Computed values

Formula & Symmetry & Case & Method & Spin-up minus spin-down electron count in the atom's Voronoi cell [electrons] \\
\hline
carbon & Fd-3m, cubic & complex of a native C interstitial and a substitutional Al atom, charge 0, spin 1/2, about C1 symmetry, nucleus: C with 4 C at 1.49 to 1.55 Å, 2.24 Å from the atom with the most spin & r2SCAN on HSE06 geometries & 0.031 \\
cassiterite (stannic oxide) & - & Co replacing Sn, charge -1, spin 2, about D2h symmetry, nucleus: Co with 6 O at 2.01 to 2.04 Å, part of the defect and with the most spin & DD-PBE0 on HSE06 geometries & 3.244 \\